Calculated properties

* Cu thermal ALD on the Cu(111) surface with alternating Cu(hfac)(cod) and (CH3)3CNH2 pulses, Cu(hfac)(cod) first, doses: 10 Pa for 2 s then 100 Pa for 10 s, with 5 s purges, cod: 1,5-cyclooctadiene, hfac: hexafluoroacetylacetonate: a mean-field microkinetic model on optB88-vdW//rev-vdW-DF2 (worse than guessing on published processes) (remark: this model missed its lab check; the precursor already loosens a ligand as it lands; the model has no sink for the precursor's carbon, so any that stays limits growth; no growth of Cu, with solid C favoured; that may be false, as this functional puts deposition too far uphill; not yet steady) net Cu GPC at 200 °C 0.098 atoms/nm²
* amorphous In-Zn oxide (In:Zn = 5:1), In atom (neighbours O at 2.16, 2.16, 2.17, 2.20 and 2.22 Å; H at 1.85 Å; nearest metal Zn at 3.08 Å; 1.85 Å from the defect) at interstitial H (charge -1; as H on metal; nearest metals In at 1.9 Å, In at 1.9 Å, In at 3.1 Å, In at 3.3 Å and Zn at 3.4 Å): LAK ΔSCF on r2SCAN geometries (remark: not checked against measurements; a learned potential made the glass; usually not the lowest form at this charge; without the cell's charged background, about 0.2 eV higher per unit of positive charge) In 3d XPS binding energy shift vs. the mean over In atoms in the defect-free film -0.37 eV
* a-Si2N2O, reaction Si-O + H2S → Si-SH + H-O of one molecule with one Si-O bond, single typical site: bond length 1.61 Å, Si under attack with 1 O and 3 N neighbors, departing O with 2 Si neighbors and a bond angle of 163°: r2SCAN+rVV10 (remark: a learned potential made the glass; other bonds change too) zero-point vibrational energy correction for the pre-reactive complex with respect to the separated molecule and glass 0.14 eV, ZPVE contribution to the reaction energy ΔEr (w.r.t. the gas-phase reactant and guest-free glass) 0.17 eV
* GaAlSb2 [P-4m2], interstitial O, an ordered alloy: r2SCAN+rVV10 QTAIM charge of the O atom with the defect in the 0 charge state -1.49 e, QTAIM charge of the O atom with the defect in the -2 charge state -1.66 e